Calculated properties

We ran OFR2 on ordered AgInTe$_{1.5}$Se$_{0.5}$ in C2 and found that its energy of formation is -0.34 eV/atom.